First-principles data

According to r2SCAN, W2RuIr4Cu (space group P3m1) has an average DOS within approximately ±0.2 eV of the Fermi level of 0.708 states/eV per atom.
According to PBEsol+DMFT, FeCo8 (space group C2/m) has a calculated band-gap energy of 0.00 eV.
According to MACE-MPA-0 (machine-learned potential), FeNb₈ (space group #69) has a K_0 of 181 GPa.
At the PBEsol level, a neutral Ni-on-Ge antisite in FeNi6Ge (space group P4/mmm) (32-atom cell) shows a mean outward displacement of first-shell atoms from the defect site of -0.015 Å and a maximum host-atom displacement of 0.027 Å.